Calculated properties

r2SCAN meta-GGA run on SrAgAs [P21/m] finished: ΔE_f = -0.9 eV per atom